silicon monoselenide (SiSe) (space group C2/m) by r²SCAN+rVV10 → bulk modulus 25 GPa
xenotime-type lutetium orthoarsenate by r2SCAN → bulk modulus 151 GPa
Cu5Ag3 (space group P4/mmm) by r2SCAN → bulk modulus 131 GPa
SrCu3Ga2 (space group Cmcm) by r2SCAN → bulk modulus 77 GPa
MgNi (space group Pm-3m) by r2SCAN → bulk modulus 97 GPa
Ba4Cu (space group Cmce) by r2SCAN → bulk modulus 10 GPa
AgHgBr3 (space group C2/m) by r²SCAN+D4 → bulk modulus 16 GPa
Ba5Bi3O (space group I4/mcm) by r²SCAN+rVV10 → bulk modulus 29 GPa
Y2MoO6 (space group P212121) by r²SCAN+U → bulk modulus 137 GPa
Ni8Co3Ge(PO4)8 (space group P1) by r²SCAN+U → bulk modulus 103 GPa
Th2FeAl4Ge2 (space group I4/mmm) by r2SCAN → bulk modulus 93 GPa
Sr16Cu7FeO28 (space group P1) by r²SCAN+U → bulk modulus 105 GPa
Pt9Ag17Ge (space group R3m) by r2SCAN → bulk modulus 142 GPa
Ba3Sc2F12 (space group P4/mbm) by r²SCAN+rVV10 → bulk modulus 72 GPa
Gd4Zr3O12 (space group P-1) by r2SCAN → bulk modulus 166 GPa
SrHf(BO3)2 (space group R-3) by r²SCAN+rVV10 → bulk modulus 117 GPa
Zr3Rh4Si4 (space group Immm) by r2SCAN → bulk modulus 198 GPa
MnZrI6 (space group P-31c) by r²SCAN+rVV10 → bulk modulus 15 GPa
La2Ir2Ga (space group C2/c) by r2SCAN → bulk modulus 105 GPa
YCu2Te3 (space group C2/m) by PBEsol → bulk modulus 36 GPa
Sr2Fe2O5 (space group Fmmm) by r2SCAN → bulk modulus 121 GPa
HfSe (space group P-6m2) by r²SCAN+rVV10 → bulk modulus 140 GPa
Ca4Zr4SnGe7O28 (space group P1) by r2SCAN → bulk modulus 122 GPa
SmAgAs2 (space group Pnma) by r2SCAN → bulk modulus 83 GPa